Calculated properties

bulk AlN (P63mc) in which boron occupies 2.78% of the aluminum positions (impurity density 1.3×10²¹ cm⁻³), ordered array of charge-neutral dopants, undoped r2SCAN cell parameters, dopant point group 3m by r2SCAN (remark: not checked against measurements) → average bond length around B 1.687 Å, minimum nearest-neighbour distance of B 1.653 Å, d_max(B–NN) 1.698 Å, off-site displacement of the boron atom 0.04 Å, mean NN distance d_NN of the replaced atom (undoped host) 1.891 Å